the reaction Cu(hfac)(cod)(g) + 1/2 chd(g) → Cu(s) + Hhfac(g) + cod(g) + 1/2 C6H6(g), Hhfac: hexafluoroacetylacetone (enol), chd: 1,3-cyclohexadiene, cod: 1,5-cyclooctadiene, hfac: hexafluoroacetylacetonate; ωB97M(2) with measured sublimation enthalpies (remark: the same calculation in ωB97M-V missed its lab check); ΔH_r at 298 K: 0.33 eV
reaction Cu(P(CH3)3)(acac)(g) + 3 AlH3(N(CH3)3)(g) → CuAl2(s) + AlH2(acac)(g) + 3 N(CH3)3(g) + P(CH3)3(g) + 7/2 H2(g), acac: acetylacetonate; CCSD(T) with measured sublimation enthalpies and rev-vdW-DF2's formation energy of the solid; ΔH_r at 298 K: -1.36 eV
reaction PtF6(g) + 3/2 CH3OH(g) → Pt(s) + 3/2 CO(g) + 6 HF(g); ωB97M(2) with measured sublimation enthalpies (remark: the same calculation in ωB97M-V missed its lab check); ΔH_r at 298 K: -9.30 eV
reaction Mo(PhEt)2(g) → Mo(s) + 2 PhEt(g), PhEt: ethylbenzene; ωB97M-V with measured sublimation enthalpies (remark: this method missed its lab check); ΔH_r at 298 K: -2.01 eV